According to HSE, rhombohedral FeIr$_{2}$Pd(11-20) surface (space group R-3m, no. 166) (8.1 Å film) has a magnetic moment of 1.00 μ_B/atom.
At the GGA-PBEsol level, a (100) film of SnTe$_{5}$ (about 11 Å thick, with S for the outermost Te) shows a vacuum work function of 5.73 eV.
According to r²SCAN, Ni substituting for Zn in ZnO (space group F-43m) (1 in 27) (remark: doubtful: the run may have ended in a false, metastable or unconverged electronic or spin state) has a ΔE$_{sub}$ of 2.23 eV.
At the rev-vdW-DF2 level, monoclinic W$_{6}$AgRh$_{17}$ (space group C2, no. 5) shows an average DOS within approximately ±0.4 eV of the Fermi level of 0.710 states/eV per atom.
At the r²SCAN+D3(BJ) level, the point defect N$_{O}$ in trigonal LaZrSbO$_{6}$ (space group P312, no. 149) (16.7% N) shows a theoretical HOMO-LUMO gap of 1.472 eV.
According to HSE, the (001) surface of Y5Bi4S (space group I4/m) (6.1 Å film) (remark: doubtful: it includes the strain energy of another functional's geometry) has a surface energy σ of 0.46 J/m².
At the HSE level, the point defect V$_{Al}$ (q = 0) (site 6 of 8) in triclinic IrRh$_{2}$Al$_{8}$ (space group P1, no. 1) (33-atom cell) shows an average DOS within approximately ±0.4 eV of the Fermi level of 0.261 states/eV per atom.
At the LAK level, In substituting for Pb in beta-LiPb (space group Pm-3m) (1 in 16) (remark: doubtful: it includes the strain energy of another functional's geometry) shows a ΔE$_{sub}$ of -0.09 eV.
According to GGA-PBEsol, tetragonal Ag$_{4}$Cu(001) surface (space group P4/nmm, no. 129) (19.1 Å film) has a surface energy σ of 1.09 J/m².
At the GGA-PBEsol level, a (110) film of SrLa$_{4}$Ag$_{5}$ (about 8 Å thick, with Au for the outermost Ag) shows a mean distance to the closest neighbouring atom of 3.113 angstrom, a geometric thickness (center to center of the outermost atoms) of 5.508 angstrom and a distance from a substituted site to the nearest host atom in the film of 2.950 angstrom.
At the HSE level, the point defect Cu$_{i}$ (q = 0) in tetragonal PtAu$_{2}$Cu$_{4}$ (space group I4/mmm, no. 139) (28-atom cell) shows an average DOS within approximately ±0.4 eV of the Fermi level of 0.232 states/eV per atom.
At the HSE level, orthorhombic Ba$_{3}$Ge$_{4}$(010) surface (space group Immm, no. 71) (7.5 Å film) (remark: doubtful: it includes the strain energy of another functional's geometry) shows a surface energy σ of 0.77 J/m².
According to r²SCAN, tetragonal CoNi$_{3}$Cu$_{2}$(110) surface (space group P4mm, no. 99) (3.5 Å film) has a mean distance to the closest neighbouring atom of 2.369 angstrom, a geometric slab thickness excluding atomic radii of 1.769 angstrom and a minimum interatomic distance of 2.322 angstrom.
At the HSE level, tetragonal Np$_{2}$SO (space group P4/mmm, no. 123) (remark: doubtful: it includes the strain energy of another functional's geometry) shows an alloy formation enthalpy from the Fm-3m parent compounds NpS and NpO of 137.3 meV per atom.
At the HISS level, monoclinic Ag$_{2}$PbBr$_{4}$(110) surface (space group C2/m, no. 12) (12.7 Å film) shows an electron affinity χ of 3.62 eV.
At the HSE level, a vanadium-on-Mo substitution (next to 2 Mo, 6 Si and 4 Ta) in orthorhombic TiMo$_{2}$TaSi$_{4}$ (space group Pmm2, no. 25) (1 in 8) shows an average DOS within approximately ±0.4 eV of the Fermi level of 0.355 states/eV per atom.
At the GGA-PBEsol level, tetragonal RbCaF$_{3}$ (space group P4/mbm, no. 127) shows a lowest zone-center optical phonon frequency (negative if imaginary) of 38.91 cm^-1.
At the GGA-PBEsol level, rhombohedral LaPtPdIn (space group R3m, no. 160) shows a Θ$_{D}$ (elastic) of 214.9 K.
According to r²SCAN+D3(BJ), monoclinic InGa$_{3}$Se$_{4}$ (space group Cm, no. 8) has an atomic volume of 25.8 A^3/atom.
At the DFT-LDA level, the point defect Ga$_{N}$ in cubic AgBC$_{4}$N$_{4}$ (space group P-43m, no. 215) (1 in 16) (remark: doubtful: it includes the strain energy of another functional's geometry) shows a ΔE$_{sub}$ of 4.55 eV.
According to r²SCAN, the point defect Mo$_{S}$ (q = 0) (next to 1 Re and 2 Ti) in a sheet of TiMoReS$_{6}$ (27-atom cell) has a geometric thickness (center to center of the outermost atoms) of 3.391 angstrom, a mean outward NN displacement Δr around the defect of 0.076 angstrom and a max. displacement of host atoms of 0.228 angstrom.
According to r²SCAN+rVV10, the (110) surface of CoPtCu (space group P4mm) (3.8 Å film) has a magnetic moment of 0.78 μ_B/atom.
According to r²SCAN+D3(BJ)-ATM+SOC, the point defect Zn$_{As}$ (site 1 of 4) in anorpiment (As$_{2}$S$_{3}$) (space group P-1, no. 2) (1 in 16) has a ΔE$_{sub}$ of 0.41 eV.
According to PET-OMAD-S (machine-learned potential), monoclinic Sr$_{3}$Al$_{2}$Ge$_{4}$ (space group C2/m, no. 12) has an atomic volume of 23.8 A^3/atom.
According to r²SCAN-L, the point defect N$_{C}$ (site 1 of 3) in rhombohedral Nb$_{2}$V$_{2}$C$_{3}$ (space group R3m, no. 160) (1 in 12) (remark: doubtful: it includes the strain energy of another functional's geometry) has a ΔE$_{sub}$ of -1.18 eV.
At the vdW-DF2 level, manganese at the nickel position (Mn_{Ni}) in 2H-barium nickelate (space group P63/mmc) (1 in every 12 substituted) shows a net magnetic moment of the simulation cell (spin only) of 2.999 Bohr magnetons and a maximum local spin moment of 2.508 Bohr magnetons.
According to HSEsol, tetragonal BeTl$_{2}$GeTe$_{4}$(001) surface (space group I-42m, no. 121) (9.8 Å film) has a theoretical lowest direct bandgap of 0.849 eV.
According to MS-PBEl, rhombohedral CsRhSe$_{2}$(11-20) surface (space group R3m, no. 160) (7.8 Å film) has an electron affinity χ of 2.30 eV.
According to GGA-PBEsol, tetragonal Mg$_{5}$Pd$_{4}$In$_{4}$(110) surface (space group I4/m, no. 87) (8.6 Å film) (remark: doubtful) has an average DOS within approximately ±0.2 eV of the Fermi level of 0.355 states/eV per atom.
According to GGA-PBEsol, orthorhombic IrCo$_{5}$Al$_{6}$(010) surface (space group Cmmm, no. 65) (18.2 Å film) has a vacuum work function of 4.94 eV.
According to r²SCAN, cubic RuCoGaGe(110) surface (space group F-43m, no. 216) (4.2 Å film) has a surface energy σ of 1.28 J/m².
At the HSE level, triclinic InSb$_{2}$Se(010) surface (space group P-1, no. 2) (7.0 Å film) shows an ionization potential (IP) of 5.00 eV.